First-principles data

Calculations on an H atom (neighbours Ga at 1.62 Å (which has 3 O), Zn at 1.96 Å (4 O); nearest O at 2.50 and 2.75 Å) at an O vacancy holding one H (charge 0; as H on metal; the missing O was bonded to 1 In, 1 Ga and 2 Zn; nearest metals Ga at 2.0 Å, In at 2.1 Å, Zn at 2.1 Å, Ga at 2.9 Å and Zn at 3.3 Å) in amorphous InGaZnO$_4$ quenched at 3 K/ps with LAK on r2SCAN geometries (remark: not checked against measurements; a learned potential made the glass; this form is never the stable one in HSE06) yield an A$_{iso}$(¹H) of 37.7 MHz, a ¹H hyperfine coupling tensor principal component (smallest in magnitude) of 33.6 MHz, a ¹H HFCC (intermediate-magnitude principal component) of 35.8 MHz and a ¹H hyperfine interaction along the principal axis of strongest coupling of 43.8 MHz.
Calculations on an H atom (neighbours Zn at 1.57 Å (which has 3 O), Zn at 1.74 Å (3 O); nearest O at 2.41 and 2.48 Å) at an O vacancy with one H 2.0 Å away (charge 0; as H on metal; the missing O was bonded to 4 Zn; the metals nearest to the vacant site are Zn at 1.9 Å, Zn at 1.9 Å, Zn at 2.3 Å, Zn at 2.4 Å and Zn at 3.4 Å) in amorphous In-Zn-O with In:Zn = 1:5 with r²SCAN (remark: not checked against measurements; a learned potential made the glass; it may ionize in a larger cell; this form is never the stable one in HSE06) yield an A$_{iso}$(¹H) of 51 MHz, a ¹H hyperfine coupling tensor principal component (smallest in magnitude) of 48.9 MHz, a ¹H HFCC (intermediate-magnitude principal component) of 49.3 MHz and a ¹H hyperfine interaction along the principal axis of strongest coupling of 54.7 MHz.
Calculations on an H atom (neighbours Zn at 1.66 Å (which has 4 O), In at 2.15 Å (5 O), In at 2.36 Å (5 O); nearest O at 2.42 and 2.47 Å) at an O vacancy with one H 2.9 Å away (charge 0; as H on metal; the missing O was bonded to 2 In, 1 Ga and 1 Zn; the metals nearest to the vacant site are Ga at 1.6 Å, In at 2.2 Å, In at 2.3 Å, Zn at 2.4 Å and Ga at 3.2 Å) in amorphous 3:1:1 indium-gallium-zinc oxide with HSE06 on r2SCAN geometries (remark: not checked against measurements; a learned potential made the glass; the structure isn't a minimum in HSE06; it may ionize in a larger cell; this form is never the stable one in HSE06) yield an A$_{iso}$(¹H) of 47.4 MHz, a ¹H hyperfine coupling tensor principal component (smallest in magnitude) of 45.7 MHz, a ¹H HFCC (intermediate-magnitude principal component) of 46.0 MHz and a ¹H hyperfine interaction along the principal axis of strongest coupling of 50.5 MHz.